| formula | system | method | remark | reaction energy at infinite separation of the adsorbed species [eV] |
|---|---|---|---|---|
| reaction Ru(hfac)2* → Ru(CF3C(O)CC(CF3)O)(hfac)* + H* on Ru(0001) | hfac: hexafluoroacetylacetonate | RPBE//rev-vdW-DF2 | this method puts whole depositions too far uphill | -0.18 |